{"formula": "amorphous In-Ga-Zn oxide (In:Ga:Zn = 5:1:3)", "case": "In atom (bonded to 5 O; 2.83 Å from the defect) at an O vacancy (charge +2; the missing O was bonded to 1 In and 3 Zn; nearest metals Zn at 2.2 Å, In at 2.2 Å, Zn at 2.3 Å, Zn at 2.3 Å and In at 2.8 Å)", "xc": "HSE06 on r2SCAN geometries", "remark": "such values missed their lab check, which had only other elements; a learned potential made the glass", "quadrupole coupling C_Q of ¹¹⁵In [MHz]": 324}
{"formula": "amorphous In-Zn oxide (In:Zn = 1:3)", "case": "In atom (bonded to 5 O; 3.29 Å from the defect) at an O vacancy with one H 2.4 Å away (charge -1; as H on metal; the missing O was bonded to 1 In and 3 Zn; the metals nearest to the vacant site are In at 1.7 Å, Zn at 1.8 Å, Zn at 2.0 Å, Zn at 2.3 Å and In at 3.3 Å)", "xc": "HSE06 on r2SCAN geometries", "remark": "such values missed their lab check, which had only other elements; a learned potential made the glass; it may ionize in a larger cell; metals trap two of the electrons, and in HSE06 such forms are almost never as stable as charge +1", "quadrupole coupling C_Q of ¹¹⁵In [MHz]": 338}
{"formula": "amorphous In-Zn mixed oxide with a molar In-to-Zn ratio of 1:1", "case": "In atom (bonded to 6 O; 3.75 Å from the defect) at an O vacancy holding one H (charge +1; as H on metal; the missing O was bonded to 2 In and 2 Zn; nearest metals Zn at 1.9 Å, In at 2.1 Å, Zn at 2.6 Å, In at 3.0 Å and In at 3.6 Å)", "xc": "r²SCAN", "remark": "such values missed their lab check, which had only other elements; a learned potential made the glass", "quadrupole coupling C_Q of ¹¹⁵In [MHz]": 151, "field-gradient asymmetry η": 0.82}
{"formula": "amorphous In-Zn mixed oxide with a molar In-to-Zn ratio of 2:1", "case": "In atom (bonded to 5 O; 3.03 Å from the defect) at interstitial H (charge +1; as a hydroxyl; nearest metals In at 2.6 Å, In at 2.6 Å, In at 2.7 Å, Zn at 2.8 Å and Zn at 2.9 Å)", "xc": "LAK on r2SCAN geometries", "remark": "such values missed their lab check, which had only other elements; a learned potential made the glass", "quadrupole coupling C_Q of ¹¹⁵In [MHz]": 92}